DFT results

Formula & Symmetry & Functional & Remark & Energy of mixing from Zr2CoPd3Ge3 and Zr2CoNi3Ge3 in the Amm2 structure [meV/atom] \\
\hline
Zr2CoNi2PdGe3 & No. 38 & r²SCAN & doubtful: the cell and its end members may not have kept one structure & -8.435 \\